Simulation summary

Task: estimate the GGA-PBEsol result for the (010) surface plane of Ge2 Ni1 Ti1 (Pmn21) (film 11.5 angstroms in thickness).
Answer: density of electronic states g(E) within roughly 0.2 eV on either side of the Fermi level 0.543 states/eV per atom

Task: estimate the GGA-PBE result for Co2 Fe2 Ni1 (C2/m).
Answer: density of electronic states g(E) within roughly 0.2 eV on either side of the Fermi level 0.937 states/eV per atom, spin polarization ratio near the Fermi energy -64.50 % and largest local spin magnetic moment μ_spin 2.599 μB

Task: estimate the optB88-vdW result for a (10-10) surface slab of Pt1 Sn1 (thickness ≈ 7 Å, Pb substituted for the outermost Sn).
Answer: density of electronic states g(E) within roughly 0.2 eV on either side of the Fermi level 0.843 states/eV per atom

Task: estimate the GGA-PBE result for the (100) surface plane of Ge1 Si1 W1 (I4mm) (film 4.9 angstroms in thickness).
Answer: density of electronic states g(E) within roughly 0.2 eV on either side of the Fermi level 0.475 states/eV per atom

Q: What does GGA-PBE give for the (010) surface plane of C2 Ti1 Zr1 (Pmmn) (film 4.5 angstroms in thickness) (remark: doubtful)?
A: The density of electronic states g(E) within roughly 0.2 eV on either side of the Fermi level is 0.148 states/eV per atom.

Q: What does GGA-PBEsol give for the (100) surface plane of Ge2 Si2 Ta1 Ti1 (C2) (film 6.4 angstroms in thickness)?
A: The density of electronic states g(E) within roughly 0.2 eV on either side of the Fermi level is 0.552 states/eV per atom.

Q: What does GGA-PBEsol give for the (100) surface plane of Fe1 Li1 P1 (P4/nmm) (film 9.1 angstroms in thickness) (remark: doubtful)?
A: The density of electronic states g(E) within roughly 0.2 eV on either side of the Fermi level is 0.685 states/eV per atom.

Task: estimate the DFT-LDA result for the (100) surface plane of Ga3 Zr1 (I4/mmm) (film 5.8 angstroms in thickness).
Answer: density of electronic states g(E) within roughly 0.2 eV on either side of the Fermi level 0.655 states/eV per atom

Q: What does WC give for the (0001) surface plane of hexagonal close-packed metallic rhodium (film 6.5 angstroms in thickness)?
A: The density of electronic states g(E) within roughly 0.2 eV on either side of the Fermi level is 2.070 states/eV per atom.

Task: estimate the GGA-PBE result for B2 YAu (Pm-3m).
Answer: density of electronic states g(E) within roughly 0.2 eV on either side of the Fermi level 0.604 states/eV per atom and average band velocity magnitude at E_F 6.057 10⁵ m/s

Task: estimate the DFT-LDA result for the (10-10) surface plane of C2 Ti1 V1 (R-3m) (film 4.3 angstroms in thickness).
Answer: density of electronic states g(E) within roughly 0.2 eV on either side of the Fermi level 0.617 states/eV per atom

Task: estimate the vdW-DF-C09 result for the (11-20) surface plane of Al1 N2 W1 (P3m1) (film 7.5 angstroms in thickness).
Answer: density of electronic states g(E) within roughly 0.2 eV on either side of the Fermi level 0.176 states/eV per atom

Task: estimate the GGA-PBE result for an ultrathin sheet of 2H-tantalum disulphide (P63/mmc) (5 monolayers).
Answer: density of electronic states g(E) within roughly 0.2 eV on either side of the Fermi level 0.743 states/eV per atom

Q: What does r²SCAN give for the (110) surface plane of Ge1 Si1 Ti1 (F222) (film 8.4 angstroms in thickness)?
A: The density of electronic states g(E) within roughly 0.2 eV on either side of the Fermi level is 0.510 states/eV per atom.

Q: What does GGA-PBE give for the (110) surface plane of Co1 Fe1 (Pm-3m) (film 11.9 angstroms in thickness)?
A: The density of electronic states g(E) within roughly 0.2 eV on either side of the Fermi level is 0.640 states/eV per atom, the spin polarization ratio near the Fermi energy is -49.99 % and the largest local spin magnetic moment μ_spin is 2.853 μB.

Task: estimate the GGA-PBE result for the (111) surface of L12 LaPd3 (Pm-3m) (7.3 Å film).
Answer: density of electronic states g(E) within roughly 0.2 eV on either side of the Fermi level 0.455 states/eV per atom